Calculations on monoclinic Au2SiSe3 (#9) with DFT (PBEsol) yield a mean atomic volume of 23.0 Å³ per atom.